With r2SCAN+U, we obtain for F8Fe2Mn3O2 in P4_2/mnm, tetragonal a formation energy of -2.59 eV/atom.

Calculations on CaClF in Pnma with GGA-PBE yield a formation energy of -3.14 eV/atom.

With r2SCAN+U, we obtain for Li4Co3O7 in Cm a formation energy of -1.65 eV/atom.

With r²SCAN, we obtain for FeO4Ta in P2/c, monoclinic a formation energy of -2.50 eV/atom.

With GGA-PBE, we obtain for As7K3 in P-3, trigonal a formation energy of -0.36 eV/atom.

Calculations on Ni2Sc2SnTe in C2, monoclinic with GGA-PBE yield a formation energy of -0.80 eV/atom.

With optB86b-vdW, we obtain for AcSe2Tl in Fm-3m, cubic a formation energy of -1.38 eV/atom.

With r²SCAN, we obtain for NiTa2N2 in I4/mmm a formation energy of -0.90 eV/atom.

With r²SCAN, we obtain for CsBi2 in P-3m1 (no spin) a formation energy of -0.32 eV/atom.

With GGA-PBE, we obtain for LiYAl2 in Cmcm a formation energy of -0.30 eV/atom.

With GGA-PBE, we obtain for ilmenite-type Cl3MgNa a formation energy of -1.88 eV/atom.

Calculations on Ag2MnO6Te in P2_1/c, monoclinic with GGA-PBE yield a formation energy of -0.71 eV/atom.